DFT results

According to MACE-MPA-0 (machine-learned potential), Sr2AlTaO6 in C2/m has a minimum optical phonon frequency ω<sub>min</sub> at the Γ point (imaginary modes negative) of 18.10 cm⁻¹.
At the GGA-PBEsol level, ordered BaZn<sub>0.75</sub>Hg<sub>0.25</sub>As in P1, No. 1 shows a minimum optical phonon frequency ω<sub>min</sub> at the Γ point (imaginary modes negative) of 45.33 cm⁻¹.
At the GGA-PBEsol level, Cd2GeSiBi4 in I-4 (remark: metallic, and in good metals electrons carry most of the heat; the lattice part leaves out scattering by electrons, so may be too high) shows a minimum optical phonon frequency ω<sub>min</sub> at the Γ point (imaginary modes negative) of 10.14 cm⁻¹, a directionally averaged lattice thermal conductivity κ<sub>L</sub> at room temperature of 0.762 W/m-K, a lattice thermal conductivity perpendicular to the c axis at room temperature of 0.847 W/m-K, a phonon thermal conductivity along the c-axis at room temperature of 0.593 W/m-K and a mean phonon thermal conductivity κ<sub>ph</sub> at room temperature, excluding phonon-isotope scattering of 0.766 W/m-K.
According to MEAM (force field), L12 PtNi<sub>3</sub> (+1% isotropic strain within the (110) plane) has a minimum optical phonon frequency ω<sub>min</sub> at the Γ point (imaginary modes negative) of 155.7 cm⁻¹.
According to r2SCAN meta-GGA, HfMn<sub>3</sub>P<sub>2</sub> in I4mm, No. 107 (in the HfTi<sub>3</sub>P<sub>2</sub> lattice) has a minimum optical phonon frequency ω<sub>min</sub> at the Γ point (imaginary modes negative) of 106.4 cm⁻¹.
At the r2SCAN meta-GGA level, ordered BeCd<sub>0.25</sub>Zn<sub>0.75</sub>Te<sub>2</sub> in P3m1, No. 156 shows a minimum optical phonon frequency ω<sub>min</sub> at the Γ point (imaginary modes negative) of 22.28 cm⁻¹, a directionally averaged lattice thermal conductivity κ<sub>L</sub> at room temperature of 9.701 W/m-K, a lattice thermal conductivity perpendicular to the c axis at room temperature of 11.56 W/m-K, a phonon thermal conductivity along the c-axis at room temperature of 5.990 W/m-K and a mean phonon thermal conductivity κ<sub>ph</sub> at room temperature, excluding phonon-isotope scattering of 10.28 W/m-K.
According to r2SCAN meta-GGA, HfSnO<sub>4</sub> in Cmmm, No. 65 (under 6 GPa pressure) has a minimum optical phonon frequency ω<sub>min</sub> at the Γ point (imaginary modes negative) of 103.8 cm⁻¹, a directionally averaged lattice thermal conductivity κ<sub>L</sub> at room temperature of 36.76 W/m-K and a mean phonon thermal conductivity κ<sub>ph</sub> at room temperature, excluding phonon-isotope scattering of 37.52 W/m-K.
At the PET-MAD-S 1.6+D3(BJ) (machine-learned potential) level, Zn<sub>6</sub>Te<sub>5</sub>S in Cm, No. 8 (+2% isotropic strain within the (001) plane) shows a minimum optical phonon frequency ω<sub>min</sub> at the Γ point (imaginary modes negative) of 38.64 cm⁻¹.
According to PET-OMat-S (machine-learned potential), Al<sub>3</sub>P<sub>2</sub>As in Imm2, No. 44 has a minimum optical phonon frequency ω<sub>min</sub> at the Γ point (imaginary modes negative) of 109.0 cm⁻¹, a directionally averaged lattice thermal conductivity κ<sub>L</sub> at room temperature of 42.06 W/m-K and a mean phonon thermal conductivity κ<sub>ph</sub> at room temperature, excluding phonon-isotope scattering of 42.06 W/m-K.
At the MACE-MPA-0 (machine-learned potential) level, ordered Hf<sub>1.5</sub>Zr<sub>0.5</sub>NS in P3m1, No. 156 shows a minimum optical phonon frequency ω<sub>min</sub> at the Γ point (imaginary modes negative) of 62.05 cm⁻¹.
At the GGA-PBEsol level, rock-salt TaC in Fm-3m, No. 225 (uniaxial strain ε = +3% along [111]) shows a minimum optical phonon frequency ω<sub>min</sub> at the Γ point (imaginary modes negative) of 538.2 cm⁻¹.
At the r2SCAN meta-GGA level, Ge4SnC3 in P3m1 shows a minimum optical phonon frequency ω<sub>min</sub> at the Γ point (imaginary modes negative) of 62.82 cm⁻¹.